Simulation summary

* CsZr6Si6Te4Se2I in Cmcm: r2SCAN+rVV10 mean surface energy of the equilibrium shape 0.38 J/m², share of the equilibrium shape on its main form of face 77 %, flatness of the equilibrium shape 6.93, elongation of the equilibrium shape 1.01, sphericity of the equilibrium shape 0.53, formation energy of a 5 nm particle -0.951 eV per atom